When tetragonal PtHgPb4 in I422 is calculated with PBE, the N(E) within ~0.2 eV of E_F is 0.412 states/eV per atom.

We ran WC on monoclinic ordered Hf0.5Zr0.5Si (010) in P21/m (7.6 Å slab) and found that its N(E) within ~0.2 eV of E_F is 0.474 states/eV per atom.

We ran PBE on hexagonal AuZn (10-10) in P63/mmc (10.5 Å slab) and found that its N(E) within ~0.2 eV of E_F is 0.200 states/eV per atom.

We ran PBE on orthorhombic BaSrCuO3 (010) in Imm2 (6.0 Å slab) and found that its N(E) within ~0.2 eV of E_F is 0.441 states/eV per atom.

We ran PBE on tetragonal Nb2CN in P4/mmm and found that its N(E) within ~0.2 eV of E_F is 0.410 states/eV per atom and its mean Fermi velocity ⟨v_F⟩ is 8.427 10⁵ m/s.

When orthorhombic TiW in Cmmm is calculated with LDA, the N(E) within ~0.2 eV of E_F is 1.301 states/eV per atom and the mean Fermi velocity ⟨v_F⟩ is 4.324 10⁵ m/s.

We ran PBE+D3 on trigonal InGaAsSb in P3m1 and found that its N(E) within ~0.2 eV of E_F is 0.114 states/eV per atom.

We ran r2SCAN on monoclinic Fe3CoPdNi in Cm and found that its N(E) within ~0.2 eV of E_F is 0.751 states/eV per atom, its spin polarization ratio near the Fermi energy is -66.23 % and its largest atomic spin magnetic moment is 3.004 Bohr magnetons.

We ran LDA on 1T-platinum diselenide in P-3m1 and found that its N(E) within ~0.2 eV of E_F is 0.262 states/eV per atom and its mean Fermi velocity ⟨v_F⟩ is 4.707 10⁵ m/s.

We ran PW91 on a (110) film of In (about 13 Å thick, with Ta for the outermost In) and found that its N(E) within ~0.2 eV of E_F is 1.696 states/eV per atom.

When a (0001) surface slab of Cu3Sn (about 9 Å thick, with rhodium in place of the outermost tin) is calculated with PBE (remark: doubtful), the N(E) within ~0.2 eV of E_F is 0.349 states/eV per atom.

When a (100) surface slab of IrPtSi2 (film thickness ~7 Å, plane indexed on the ordered lattice, Ni replacing the outermost Ir atoms) is calculated with optB88-vdW, the N(E) within ~0.2 eV of E_F is 0.431 states/eV per atom.

When a (101) surface slab of MnGa (approximately 9 Å thick, {111} in cubic notation, with aluminum replacing the outermost gallium) is calculated with PBE, the N(E) within ~0.2 eV of E_F is 0.743 states/eV per atom, the spin polarization ratio near the Fermi energy is -34.05 % and the largest atomic spin magnetic moment is 2.918 Bohr magnetons.

We ran PBE on triclinic Li9Al4 (110) in P-1 (13.0 Å slab) and found that its N(E) within ~0.2 eV of E_F is 0.408 states/eV per atom.

We ran vdW-DF-cx on tetragonal Ir2NiSi6 (100) in I4/mmm (5.9 Å slab) and found that its N(E) within ~0.2 eV of E_F is 0.367 states/eV per atom.

When fcc nickel (111) (16.3 Å slab) is calculated with PBE, the N(E) within ~0.2 eV of E_F is 1.726 states/eV per atom, the spin polarization ratio near the Fermi energy is -79.69 % and the largest atomic spin magnetic moment is 0.732 Bohr magnetons.